PBE0-1/3 run on AuKSe2 (space group P4/mbm), neutral gold vacancy defect, 32-atom cell (remark: doubtful) finished: total magnetic moment per cell = 0.000 μ_B, highest spin moment of any atom = 0.000 μ_B
AM05 run on Al8Co4Sc (space group Immm) finished: density of states N(E) averaged over approximately E_F ± 0.4 eV = 0.709 states/eV per atom
BLYP run on Li4NCl (space group C2/m), manganese replacing lithium (6-fold site), under -1.5% of biaxial strain in the (10-10) plane (on the ordered crystal's own axes), 1 in 16 finished: total magnetic moment per cell = 3.941 μ_B, highest spin moment of any atom = 3.318 μ_B
r2SCAN run on SnZr2 (space group I4/mmm) finished: cell length a = 3.728 Å, unit-cell edge length c = 9.719 Å, ρ_calc = 7.406 g/cc, ⟨d_NN⟩ = 3.073 Å, minimum nearest-neighbour distance = 3.073 Å
r2SCAN run on CdPb2S3 (space group Imm2) finished: cell volume per atom = 25.5 Å^3/atom
MACE-MPA-0 (machine-learned potential) run on MoW4Ta (space group P2_1/m), zirconium replacing tantalum, 1 in 4 finished: substitution energy E_sub = 0.60 eV
r2SCAN run on CuRh2O4 (space group Fd-3m), F substituting for O, 1 in 16 finished: mean distance between the dopant and its 4 nearest neighbours = 2.203 Å, lattice volume change on a per-atom basis = 0.718 %
WC run on PtRhSr4 (space group C2/c) finished: density of states N(E) averaged over approximately E_F ± 0.4 eV = 0.445 states/eV per atom